[DFT (PBE)] Mo₄Ag (Fmmm), +3% uniaxial strain parallel to [010]: calculated band gap Eg = 0.0 eV
[DFT (PBE)] BaHF (F-43m), on the lattice of SrHF: calculated band gap Eg = 3.5 eV
[HSE06 hybrid DFT] Ge₂Sb₂Se₂Te₃ (Cm): calculated band gap Eg = 0.0 eV
[r2SCAN meta-GGA] Al₄C₂Si (R3m): calculated band gap Eg = 0.0 eV
[DFT (PBEsol)] LaYNb₂O₈ (P2), +0.75% isotropic strain within the (100) plane: calculated band gap Eg = 3.4 eV
[HSE06@PBE] Hf₃SiO₈ (Immm), -0.8% uniaxial strain parallel to [010]: calculated band gap Eg = 4.6 eV
[HSE06@PBE] Ge₂N₂O (Cmc2₁), -2.4% isotropic strain within the (100) plane: calculated band gap Eg = 4.1 eV
[LAK] Al7P4As3 (R3m): calculated band gap Eg = 2.1 eV